With HSE06, we obtain for AlAs₃GaIn in Cc (remark: doubtful: it includes the strain energy of another functional's geometry) an energy of mixing from In2GaAs3 and Al2GaAs3 in the Imm2 structure of 2.041 meV/atom.